Crystal & Case & Theory & Remark & Result \\
\hline
wurtzite CoO(0001) with 5.7 bridging OH per nm² (a model of native cobalt oxide) & reaction O-H* + Mo(PhEt)2 → O-Mo(PhEt)(PhEt·H)* (Mo(PhEt)2 = bis(ethylbenzene)molybdenum), 1.40 nm² supercell & HSE06-D3(BJ)//r2SCAN+rVV10 & not checked against measurements & reaction energy (from the separated reactants to the adsorbed products) 0.19 eV \\
Cu2O(100) with 5.6 bridging OH per nm² (a model of copper's native oxide), carrying the product of Ru(cymene)(chd) → C16H21Ru* + H* (by C-H scission, and then H2O leaves to the gas, taking the surface's OH with it) & reaction Ru(cymene)(C6H7)* + H2 → Ru(C6H7)(H2)* + cymene (with the co-reactant's H-H bond parted), 1.43 nm² supercell & optB88-vdW//r2SCAN+rVV10 & not checked against measurements; the precursor's own reaction is doubtful & reaction energy (from the separated reactants to the separated products) 1.75 eV \\